DFT results

orthorhombic CuMnAs [Pnma]
functional: PBE
magnetic moment per atom: 0.0 μB per atom

tetragonal ZrPbF8 [P-4]
functional: r2SCAN
magnetic moment per atom: 0.0 μB per atom

CsNaSr2Cl6 [Pmn21]
functional: r2SCAN+rVV10
magnetic moment per atom: 0.0 μB per atom

monoclinic Fe3Co3O8 [Cm]
functional: r2SCAN
magnetic moment per atom: 0.4 μB per atom

orthorhombic CoReB [Pnma]
functional: PBE
magnetic moment per atom: 0.0 μB per atom

AgCo8S8 [Fm-3m]
functional: r2SCAN
magnetic moment per atom: 0.0 μB per atom

NiAlCrO4 [P21]
functional: r2SCAN+U
magnetic moment per atom: 0.1 μB per atom

Na2PrMn2As3 [I4/mmm]
functional: r2SCAN
remark: 4f moments left out
magnetic moment per atom: 0.0 μB per atom

Ba4Hf3O10 [I4/mmm]
functional: PBE
magnetic moment per atom: 0.0 μB per atom

rhombohedral LiAlC2O6 [R-3]
functional: HSE06
magnetic moment per atom: 0.0 μB per atom

tetragonal V2KCsS4 [I-4]
functional: PBE
magnetic moment per atom: 0.5 μB per atom

orthorhombic ThCsI3 [Imm2]
functional: r2SCAN+rVV10
remark: the magnetic order is undecided
magnetic moment per atom: 0.0 μB per atom